First-principles data

| crystal | space group | system | theory | quadrupole coupling eQVzz/h of ²⁷Al [MHz] | net spin on the atom (in its Voronoi cell) [electrons] |
|---|---|---|---|---|---|
| α-Al2O3 | R-3c | Tc on Al's site, charge +1, spin 3/2, about C3 symmetry, nucleus: Al with 6 O at 1.82 to 2.01 Å, 2.86 Å from the atom with the most spin, mean of 3 alike | DD-PBE0 on HSE06 geometries | -2.61 | 0.003 |
| w-AlN | - | Zn-Ga pair (Zn$_{Al}$–Ga$_{Al}$), charge 0, spin 1/2, about Cs symmetry, nucleus: Al with 4 N at 1.87 to 1.90 Å, 1.9 Å from the atom with the most spin | PBEsol on HSE06 geometries | 4.17 | -0.001 |